DFT results

monoclinic potassium calcium uranium oxide K₃Ca₂UO₆ [C2/m] by r2SCAN+U -> electron effective mass 8.60 m_0
rhombohedral Sr₂Ni₁₅Zn₂ intermetallic [R-3m] by r2SCAN + spin-orbit coupling -> magnetic anisotropy constant K 1.25 MJ/m³, magnetocrystalline anisotropy energy 0.13 meV per magnetic atom, anisotropy field 9.4 T, hardness parameter κ 3.73, upper limit of the energy product 22 kJ/m³, spin part of the magnetisation 0.34 T
Ba3Au2Sb2 [C2/m] by r2SCAN+rVV10 -> number of electrons in occupied 5p states per Ba atom 6.0, centre of gravity of the occupied Ba 5p states with respect to the Fermi energy -13.99 eV, number of electrons in occupied 5d states per Au atom 9.8, centre of gravity of the occupied Au 5d states with respect to the Fermi energy -4.39 eV, number of electrons in occupied 5s states per Sb atom 1.8, centre of gravity of the occupied Sb 5s states with respect to the Fermi energy -9.15 eV
hexagonal URuSn intermetallic [P-62m] by r²SCAN -> U spin moment magnitude (with SOC) 1.76 Bohr magnetons
monoclinic SbF₄ [P2₁/c] by HSE -> computed E_gap 4.89 eV
monoclinic strontium platinum phosphide SrPt₄P₆ [C2/c] by r²SCAN -> Pugh's ratio B/G 1.96, longitudinal speed of sound 5.32 km/s, transverse sound velocity 2.93 km/s, Debye velocity 3.27 km/s, Debye temperature 376 K, minimum phonon thermal conductivity 0.93 W m-1 K-1
tetragonal Mg₅NiPt₄ intermetallic [P4/mmm] by r²SCAN -> number of electrons in occupied 3d states per Ni atom 9.1, centre of gravity of the occupied Ni 3d states with respect to the Fermi energy -1.55 eV, number of electrons in occupied 5d states per Pt atom 9.4, centre of gravity of the occupied Pt 5d states with respect to the Fermi energy -3.33 eV
tetragonal calcium palladium aluminum germanide Ca₂Pd₄AlGe₃ [P-4m2] by r²SCAN -> real part of the dielectric function at 633 nm -10, imaginary permittivity ε″ at 633 nm 13